DFT results

Compound; Space group; Theory; Remark; Result
TlLaTeSe; F-43m, No. 216; r2SCAN+rVV10; -; "density 6.67 g/cm³; cohesive energy 4.42 eV/atom"
PaOs2; Cmc21, No. 36; r²SCAN; -; "density 18.96 g/cm³; energy above competing phases -4 meV/atom; cohesive energy 7.87 eV/atom; states at Fermi level 0.69 per eV per atom"
Al7O3(PO4)5; P1, No. 1; r²SCAN; -; theoretical band gap 6.01 eV
(0001)-oriented ZnAl2B6 surface; P6/mmm, No. 191; r2SCAN+rVV10; perhaps lowered by a distortion; surface energy 1.35 J/m2